First-principles data

crystal; space group; system; functional; remark; ΔE_sub [eV]
orthorhombic Pd2Ta; Immm, #71; Al_Pd center, 1/18 substitution; r2SCAN-L; doubtful: it includes the strain energy of another functional's geometry; -0.10
Mo3Se4; R-3; Ti substituting for Mo, 1 in 12; hybrid DFT (HSE06); -; -1.94